First-principles data

formula; symmetry; case; method; remark; result
SiH3SiH2SiH2 adsorbed on the W-precovered (18.5 nm⁻²), Si-terminated (112) surface of tetragonal WSi2; -; surface cell area 1.24 nm²; r²SCAN+rVV10//rev-vdW-DF2; "the same calculation in rev-vdW-DF2 missed its lab check on clean surfaces; an adsorbate has partly split; an adsorbed state may be short-lived; the layer is metastable"; "formation energy relative to SiH4(g) and H2(g) -6.62 eV; ΔE_ads relative to the clean surface (positive = weaker adsorption) -5.51 eV"
ZnTe (space group F-43m) doped with 5.6×10²⁰ cm⁻³ Al occupying 3.12% of the Zn sublattice; -; periodically repeated neutral impurity, at the pure host's r2SCAN+rVV10 lattice constants, SOC not included; HSE06 on r²SCAN geometries; "not checked against measurements; the sampled k-points may miss some valleys"; E_F − E_C (undoped host with the same number of electrons in jellium) 0.612 eV
amorphous oxide with a metal composition of In:Ga:Zn = 4:1:1; -; "O atom (bonded to 3 In and 1 Zn; to 2 In and 1 Zn without the defect; 3.06 Å from the defect) at an O vacancy with one H 4.0 Å away (charge -1; as H on metal; the missing O was bonded to 4 In; the metals nearest to the vacant site are In at 1.7 Å, In at 1.9 Å, In at 2.0 Å, Zn at 3.7 Å and Ga at 3.8 Å)"; r2SCAN; "such values missed their lab check; a learned potential made the glass; metals trap two of the electrons, and in HSE06 such forms are almost never as stable as charge +1"; "¹⁷O C_Q 3.30 MHz; quadrupolar asymmetry parameter η_Q 0.68"
monoclinic HfO2; P21/c; Lu on Hf's site next to Ta on Hf's site, charge +1, spin 1/2, about C1 symmetry, nucleus: Ta with 7 O at 1.91 to 2.21 Å, part of the defect, 3.71 Å from the atom with the most spin; PBEsol on HSE06 geometries; "transition-metal guests' couplings missed their lab check; the PAW potential made test molecules' isotropic parts too large; the isotropic part lacks core polarization"; Fermi contact term of the ¹⁸¹Ta hyperfine coupling -5.30 MHz
AlH2(acac) adsorbed on Al/Cu-terminated θ-CuAl2(101); -; acac: acetylacetonate; detailed balance with unit sticking on r²SCAN+rVV10//rev-vdW-DF2; the same calculation in rev-vdW-DF2 missed its lab check on binding energies; "log10 k_des (s⁻¹) at 200 °C 0.2; log10 k_des (s⁻¹) at 300 °C 3.6; log10 k_des (s⁻¹) at 400 °C 6.0"
θ-TaN(0001), with a full layer of NH in the places of the next N; -; "Cl atom (in Cl3Ta; bonded to Ta; accepting an H bond from N; Cl-Ta 2.39 Å; one of 2 alike) of the adsorbed product of the step N-TaCl4* + H → N-TaCl3* + HCl (earlier: TaCl5 binds at N-H and loses Cl as HCl), adsorption density 1.12 nm⁻²"; r²SCAN ΔSCF on r²SCAN+rVV10 geometries; "not checked against measurements; an idealized termination; the program warned about the relaxation's electronic state; the slab is probably too thin, so it may be 0.4 eV off; the product may have lower forms"; "ΔE_B(Cl 2p3/2) + Φ(adsorbate-free surface), relative to the average over 5 Cl bonded to Ta in gaseous TaCl5 -5.07 eV; initial-state part of the Cl 2p3/2 shift (relative to Cl bonded to Ta in gaseous TaCl5, a mean over 5 such atoms, after adding the adsorbate-free surface's work function) -3.38 eV; final-state (screening) part of the Cl 2p3/2 shift (relative to Cl bonded to Ta in gaseous TaCl5, a mean over 5 such atoms, after adding the adsorbate-free surface's work function) -1.69 eV"
monoclinic InGaZnO4 (indium gallium zinc oxide); P2/m, #10; W-for-Ga substitution, Ga and Zn ordered in rows, charge +1, spin 1, about Cs symmetry, nucleus: Ga with 5 O at 1.86 to 2.17 Å, 3.36 Å from the atom with the most spin, mean of 2 alike; HSE06; the isotropic part lacks core polarization; "isotropic hf interaction constant a of ⁶⁹Ga 13.8 MHz; axial hyperfine coupling constant b of ⁶⁹Ga (with A∥ = a + 2b) 0.58 MHz"
CuAu-I ordered InGaAs2; P-4m2; Be on Ga's site next to Te on As's site, In and Ga in alternate (001) planes (the real alloy is mostly random), charge 0, Cs symmetry, local vibrational mode: the highest of 3, mainly a stretch of As-Be; PBEsol at r²SCAN's lattice; -; harmonic mode frequency ω (64-site supercell, Brillouin zone sampled at one point) 474 cm-1
amorphous In-Ga-Zn oxide (In:Ga:Zn = 2:1:1); -; "In atom (bonded to 5 O; to 6 O without the defect; 2.62 Å from the defect) at an O vacancy (charge 0; the missing O was bonded to 1 In and 2 Ga; nearest metals Ga at 1.1 Å, Ga at 1.7 Å, In at 2.6 Å, In at 3.0 Å and Zn at 3.3 Å)"; LAK on r²SCAN geometries; "such values missed their lab check, which had only other elements; a learned potential made the glass"; quadrupole coupling constant C_Q of ¹¹⁵In -275 MHz
pristine Ir(111) slab; -; band of the Ir-H stretch of IrH bonded to 9 Ir and Si (one mode per cell) at the reacting site after the step SiH2Cl* → SiH2* + Cl* (earlier: SiH2Cl2 dissociates at its bond to Cl), cell area 1.0 nm²; PBEsol; "such values missed their lab check in r2SCAN+rVV10; one H had left the Si atom beforehand, which the equation doesn't show; the product may have lower forms"; ω_harm 2126 cm-1
amorphous gallium zinc oxide with an atomic Ga:Zn ratio of 1:2; -; "O atom (neighbours Ga at 1.84 Å (which has 4 O), Zn at 1.91 Å (3 O), Zn at 1.92 Å (4 O); 3.41 Å from the defect) at an O vacancy (charge +2; the missing O was bonded to 1 Ga and 3 Zn; nearest metals Zn at 2.3 Å, Zn at 2.8 Å, Zn at 3.3 Å, Zn at 3.3 Å and Zn at 3.6 Å), spectrum broadened by 1 eV, photon energies calibrated using the experimental ZnO peak"; LAK with a full core hole on r²SCAN geometries; "not checked against measurements; a learned potential made the glass; includes a lasting rearrangement of the glass"; "σ_peak (O K-edge absorption, 1st of 4 peaks) 1.33 Mb; σ_abs at O K-edge peak 2 of 4 0.63 Mb; O K-edge XANES peak cross-section (peak 3 of 4) 0.49 Mb; σ_peak (O K-edge, peak 4 of 4) 0.55 Mb"
Si diffusion in bulk Cu; -; -; RPBE; the same calculation in r2SCAN missed its lab check; Q (formation + migration) 1.56 eV
amorphous In-Zn oxide (In:Zn = 5:1); -; In atom (bonded to 6 O at 2.08 to 2.55 Å), defect-free, quenched sample 4; HSE06 on r²SCAN geometries; "such values missed their lab check, which had only other elements; a learned potential made the glass"; quadrupole coupling constant C_Q of ¹¹⁵In -212 MHz
aqueous cleavage of the Si-H bond of Si-H on the dimer of a nine-atom cage cut from Si(100) and capped with H (a cluster model of silicon) by NH2O⁻; -; plus 3 explicit H2O, etchant conc. 1 M, proceeding associatively; r²SCAN-D4/SMD//B3LYP-D4; this method missed its lab check; "relative Gibbs energy of the pre-reactive complex (25 °C, separated reactants as zero) 23.3 kJ mol⁻¹; Gibbs free energy of the first transition state (Si-O bond formation) relative to the separated reactants at 25 °C 25.5 kJ mol⁻¹; relative Gibbs energy of the intermediate adduct (25 °C, separated reactants taken as zero) 9.7 kJ mol⁻¹; Gibbs free energy of TS2 (Si–H bond cleavage with H transfer) relative to the separated reactants at 25 °C 73.5 kJ mol⁻¹; relative free energy of the product complex (PC) at 25 °C, with the sum of the isolated reactants set to zero -46.3 kJ mol⁻¹"
4H-SiC; P63mc; Mg on Si's site next to N on C's site, 4H polytype, charge +1, spin 1, on the hexagonal site of C and the quasi-cubic site of Si, about Cs symmetry, nucleus: C with 4 Si at 1.88 to 1.90 Å, 2.9 Å from the atom with the most spin, mean of 2 alike; PBEsol on HSE06 geometries; -; "isotropic HFCC for ¹³C 3.40 MHz; dipolar ¹³C hyperfine coupling constant T (A∥ = a_iso + 2T) 2.85 MHz; net unpaired spin inside the atomic Voronoi polyhedron 0.058 electrons"
clean Si(100)-p(2×2) surface with asymmetric dimers; -; "surface Si atom (bonded to 3 Si, and to Ta of the adsorbate; 0.2 Å below the adsorbate-free surface's top heavy atom) beside intact adsorbed Ta(NtBu)(NEt2)3, adsorption density 0.42 nm⁻²"; r²SCAN ΔSCF on r²SCAN+rVV10 geometries; "its lab check passed, but had no case like this; at best metastable, as a reacted form is lower"; "Si 2p3/2 binding energy (referenced to the vacuum level of the adsorbate-free surface, calibrated to one measured line) 103.59 eV; ΔBE(Si 2p3/2) vs. the substrate peak -0.66 eV; initial-state contribution to the substrate-referenced silicon 2p3/2 binding-energy shift -0.60 eV; final-state (screening) contribution to the Si 2p3/2 binding energy shift from the substrate line -0.06 eV"
clean Ge(100)-p(2×2) surface with asymmetric dimers; -; "surface Ge atom (bonded to 3 Ge, and to N of the adsorbate; 0.6 Å below the adsorbate-free surface's top heavy atom; one of 2 alike) beside intact adsorbed Hf(NMe2)4, adsorption density 0.78 nm⁻²"; r²SCAN ΔSCF on r²SCAN+rVV10 geometries; "its lab check passed, but had no case like this; a 3p hole stands in for the 3d one"; "Ge 3d5/2 binding energy (referenced to the vacuum level of the adsorbate-free surface, calibrated to one measured line) 33.97 eV; ΔBE(Ge 3d5/2) vs. the substrate peak 0.17 eV; initial-state contribution to the substrate-referenced germanium 3d5/2 binding-energy shift 0.07 eV; final-state (screening) contribution to the Ge 3d5/2 binding energy shift from the substrate line 0.10 eV"
pristine (0001) facet of Ru; -; ordered monolayer of the carboxylic acid C19H38O2 (R-COOH → RCOO* + ½ H2, R = octadecyl), grafting density 4.54 molecules/nm², 2 per simulation cell; rev-vdW-DF2; this kind of calculation missed its lab check; film thickness from the topmost atom of the uncoated substrate to the topmost atom of the monolayer, ignoring hydrogen 20.9 Å
amorphous SiO2 with a surface OH concentration of 4.1 × 10¹⁴ cm⁻²; -; "etch step (*O)SiF3 + HCl(g) + NH3(g) → *OH + NH3(g) + SiClF3(g) (HCl breaking the last Si-O back bond, with NH3 as the proton's relay; once the site has reacted with 2 HF), scission of the 1.60 Å bond at the Si with starting bonds Si-F 1.56, 1.57, 1.57 Å and Si-O 1.60 Å, in-plane cell area 1.45 nm²"; RPBE//r²SCAN+rVV10; "not checked against measurements; one patch of a glass that a learned potential made; one site of one small amorphous model; the product is barely a minimum; the surface is metastable, as it has a lower form"; "ΔE (separated reactants → adsorbed products) 0.29 eV; E(both gaseous products desorbed) − E(both adsorbed) -0.31 eV"
Al2O3/GaN(0001); -; "Ga atom (bonded to 3 N at 1.93 to 1.97 Å; 1.9 Å from the defect's centre; 1.7 Å into the GaN from the interface at the N face (000-1) of GaN) at an N vacancy (charge +1; 0.9 Å into the GaN from the interface at the N face (000-1) of GaN) in a stack"; r²SCAN ΔSCF on HSE06 geometries; "atoms' shifts narrowly missed their lab check; one small model of the interface; the glass has partly ordered"; Ga 2p binding energy shift referenced to the average in the interior of defect-free GaN 0.47 eV
a-Ga2O3; -; "O atom (bonded to 3 Ga; 2.57 Å from the defect) at interstitial H (charge +1; as a hydroxyl; nearest metals Ga at 2.5 Å, Ga at 2.5 Å, Ga at 2.6 Å, Ga at 2.8 Å and Ga at 2.8 Å)"; LAK on r²SCAN geometries; "such values missed their lab check; a learned potential made the glass"; ¹⁷O C_Q 5.63 MHz
alpha-Al2O3; R-3c; C on O's site next to Y on Al's site, charge 0, spin 1, about C1 symmetry; DD-PBE0 on HSE06 geometries; "such values missed their lab check; not corrected for spin contamination; values under 150 MHz may be the supercell's"; "D_SS 21854 MHz; magnitude of the zero-field splitting parameter E (spin-spin contribution only) 112 MHz"
Ar at the Σ19 (116)[1-10] symmetric tilt grain boundary in bcc Mo; -; most stable site, one solute atom per 0.61 nm²; r2SCAN; -; "minimum Ar-Mo distance from the solute 2.52 Å; Q_Bader(Ar solute) -0.19 e; Voronoi volume of the Ar solute 21.3 Å^3"
interstitial O near the interface of amorphous HfO2 on amorphous In3GaZn2O8; -; 5.4 Å into the amorphous In3GaZn2O8 from interface 2, bonded to 2 O at charge +2, bonded to 2 In + 1 Zn at charge -2; r2SCAN; "one site in one model; includes a wider rearrangement of the stack; the defect moves or rebonds away from this site; not converged with the cell's size; its depth differs with its charge; the same calculation in HSE06 missed its lab check"; "U_eff (q = 0) 0.55 eV; U_eff (q = -1) 0.08 eV"